Simulation summary

Calculations on the reaction Mo(NMe2)3* + H2 → MoH(NMe2)2* + HNMe2 on amorphous TiO2 with 4.1 OH per nm², carrying the product of O-H* + Mo(NMe2)4 → O-Mo(NMe2)3* + HNMe2 (1.46 nm² cell) with r²SCAN+rVV10 (remark: one patch of a glass that a learned potential made; the precursor's own reaction is doubtful) yield a H–N separation at the saddle point for the bond that forms of 1.32 Å, a Mo–H separation at the saddle point for the bond that forms of 1.88 Å, a transition-state distance of the cleaved H-H bond of 1.06 Å, a d_TS(Mo–N) of the bond cleaved in the reaction of 2.07 Å, a lower limit on the imaginary-mode wavenumber at the TS of 1146 1/cm and a ΔZPE‡ relative to the separated reactants of 0.14 eV.